CaNi2AgZn2 [P-3m1, no. 164], using the CaAu2AgZn2 cell parameters; HSE06; near-Fermi-level density of states (DOS, window half-width ≈ 0.2 eV): 0.384 states/eV per atom